DFT-r2SCAN run on HP-Bi2O3, -1.6% biaxial strain parallel to (0001) finished: lowest zone-center optical phonon frequency (negative if imaginary) = 29.46 cm-1, ε∞ (isotropic average) = 6.608, orientationally averaged refractive index in the long-wavelength limit = 2.571, optical birefringence (extraordinary minus ordinary) = 0.020 [expt.: unstrained Bi2O3 (monoclinic, P21/c): refractive index 2.45 (at 589 nm, only one index listed)]
DFT-PBEsol run on CuVO3 (space group Cmcm) (remark: without LO-TO splitting) finished: top zone-centre optical mode = 985 cm-1